Simulation summary

Compound, Case, Theory, C-O distance in the transition state (breaking bond) [Å], Magnitude of the transition state's imaginary frequency (rigid slab) [cm-1], Net Bader charge on the adsorbate in the transition state [e], Zero-point correction to the forward barrier [eV]
"loss of one O atom from adsorbed CH3O to the Co/Si-terminated CoSi2(110) surface, leaving CH3* and O*", -, rev-vdW-DF2, 2.34, 172, -1.38, -0.16
the reaction CF3C(O)2CHC(CF3)O* → hfac* + O* on Ir(100), hfac: hexafluoroacetylacetonate, rev-vdW-DF2, 2.00, 125, -1.60, -0.02